{"compound": "FePtNi2", "space_group": "Pmma", "method": "GGA-PBE", "mean density of states in a window of roughly ±0.2 eV centred on E_F [states/eV per atom]": 0.763, "spin polarization near the Fermi level [%]": -56.04, "maximum atom-resolved spin moment [μB]": 2.943}
{"compound": "Ni3Pt2Mn", "space_group": "P4/mmm", "method": "WC", "mean density of states in a window of roughly ±0.2 eV centred on E_F [states/eV per atom]": 1.219, "spin polarization near the Fermi level [%]": -23.68, "maximum atom-resolved spin moment [μB]": 3.472}
{"compound": "CuIn", "space_group": "R-3m", "system": "P = 20 GPa", "method": "LDA", "mean density of states in a window of roughly ±0.2 eV centred on E_F [states/eV per atom]": 0.320, "Fermi velocity averaged over the Fermi surface [10⁵ m/s]": 11.73}
{"compound": "MnCoSn2O6", "space_group": "R3", "method": "GGA-PBEsol", "remark": "not the ground state; doubtful", "mean density of states in a window of roughly ±0.2 eV centred on E_F [states/eV per atom]": 0.394, "spin polarization near the Fermi level [%]": -51.66}
{"compound": "NiPd", "space_group": "R-3m", "system": "on the lattice of NiCu", "method": "GGA-PBEsol", "mean density of states in a window of roughly ±0.2 eV centred on E_F [states/eV per atom]": 1.403, "Fermi velocity averaged over the Fermi surface [10⁵ m/s]": 3.449, "spin polarization near the Fermi level [%]": -65.73, "maximum atom-resolved spin moment [μB]": 0.713, "ħω_p (directional average) [eV]": 7.991, "unscreened plasma energy in the basal plane [eV]": 8.168}
{"compound": "VW", "space_group": "I41/amd", "system": "-1.5% equibiaxial strain in (001)", "method": "GGA-PBEsol", "mean density of states in a window of roughly ±0.2 eV centred on E_F [states/eV per atom]": 0.867, "strain energy per atom [meV atom⁻¹]": 7.663, "avg. in-plane stress (+ = tension) [GPa]": -6.070}
{"compound": "CuInO3", "space_group": "R3m", "method": "revPBE", "mean density of states in a window of roughly ±0.2 eV centred on E_F [states/eV per atom]": 0.341}
{"compound": "Sn2Cd2Se3Te", "space_group": "Pmmm", "system": "+1.5% equibiaxial strain in (001)", "method": "LDA", "mean density of states in a window of roughly ±0.2 eV centred on E_F [states/eV per atom]": 0.197}